With DFT (PBEsol), we obtain for As1 Bi3 Tl4 (space group P-43m, No. 215) a N(E) within ~0.2 eV of E_F of 0.236 states/eV per atom.

With hybrid DFT (HSE06), we obtain for cubic BaFeO3 (space group Pm-3m) a N(E) within ~0.2 eV of E_F of 0.089 states/eV per atom, a spin polarisation near the Fermi level of 100 % and a largest atomic spin magnetic moment of 3.719 Bohr magnetons.

With WC, we obtain for Co2 V1 (space group Immm, No. 71) a N(E) within ~0.2 eV of E_F of 1.451 states/eV per atom, a Fermi-surface average of v_F of 2.411 10⁵ m/s, a spin polarisation near the Fermi level of -39.73 % and a largest atomic spin magnetic moment of 0.926 Bohr magnetons.

Calculations on Cd1 Cu6 Si1 (space group P-6m2, No. 187) with DFT (PBEsol) yield a N(E) within ~0.2 eV of E_F of 0.312 states/eV per atom.

With DFT (r2SCAN), we obtain for Ta2AgCu (space group P4mm) a N(E) within ~0.2 eV of E_F of 0.843 states/eV per atom, a Fermi-surface average of v_F of 3.876 10⁵ m/s, a polarization-averaged intraband plasma energy of 5.246 eV, a bare in-plane plasma frequency ω_p,ab of 5.837 eV, a free-carrier plasma energy in the c direction of 3.797 eV and a ρ × λ (directional average) of 8.537 10⁻¹⁶ Ω m².

With DFT (LDA), we obtain for Ba2 Co1 Ga1 (space group R3m, No. 160) a N(E) within ~0.2 eV of E_F of 1.116 states/eV per atom.

With hybrid DFT (HSE06), we obtain for Ti2AlN (space group P63/mmc) (-2% uniaxial strain along [1-100]) a N(E) within ~0.2 eV of E_F of 0.347 states/eV per atom, a strain energy E_s of 5.446 meV atom⁻¹ and a uniaxial stress (tension positive) of -6.895 GPa.

With DFT (PBEsol), we obtain for Au2 Mg1 Pd3 (space group P-3m1, No. 164) (on the lattice of MgPd3Cu2) a N(E) within ~0.2 eV of E_F of 0.200 states/eV per atom.

Calculations on MnPt5 (space group Cmmm) with DFT (PBEsol) yield a N(E) within ~0.2 eV of E_F of 1.057 states/eV per atom, a spin polarisation near the Fermi level of 22.37 % and a largest atomic spin magnetic moment of 3.727 Bohr magnetons.

With TPSS, we obtain for Rh (space group I4/mmm, No. 139) a N(E) within ~0.2 eV of E_F of 1.479 states/eV per atom and a Fermi-surface average of v_F of 5.295 10⁵ m/s.

Calculations on C2 P1 Sb1 Sc4 (space group P-6m2, No. 187) with hybrid DFT (HSE06) yield a N(E) within ~0.2 eV of E_F of 0.173 states/eV per atom.

With BEEF-vdW, we obtain for B2 Co1 Mo2 (space group Immm, No. 71) a N(E) within ~0.2 eV of E_F of 0.560 states/eV per atom.

With DFT (PBEsol), we obtain for Pd1 Pt5 (space group Cmmm, No. 65) a N(E) within ~0.2 eV of E_F of 1.775 states/eV per atom, a Voigt–Reuss–Hill shear modulus of 68.74 GPa, an aggregate Young's modulus Y (VRH) of 190.3 GPa, a ν (Hill average) of 0.385, a polycrystalline longitudinal elastic wave velocity v_l of 4.276 km/s and an aggregate shear-wave velocity V_S of 1.851 km/s.

With LAK, we obtain for Au1 Cu1 O4 Pb2 (space group P4/mmm, No. 123) (on the lattice of Ba2CuAuO4) a N(E) within ~0.2 eV of E_F of 0.506 states/eV per atom.

With DFT (r2SCAN), we obtain for S2 Se1 Te1 Zn4 (space group R3m, No. 160) a N(E) within ~0.2 eV of E_F of 0.153 states/eV per atom.

With DFT (LDA), we obtain for Ba1 Ni1 (space group P63/mmc, No. 194) a N(E) within ~0.2 eV of E_F of 0.802 states/eV per atom.